Computed values

We ran DFT-r2SCAN on intermetallic Ti₅Al₁₁ in P4mm, no. 99 and found that its elastic shear modulus is 91 GPa and its elastic modulus is 216 GPa.
When MgMnGeO4 in P4122 is calculated with r2SCAN+U, the elastic shear modulus is 69 GPa and the elastic modulus is 182 GPa.
When Ag2S in P212121 is calculated with r2SCAN+rVV10, the elastic shear modulus is 18 GPa and the elastic modulus is 51 GPa.
We ran DFT-r2SCAN on the ruthenium aluminum germanide Ru₂AlGe in Fm3̄m, no. 225 and found that its elastic shear modulus is 112 GPa and its elastic modulus is 289 GPa.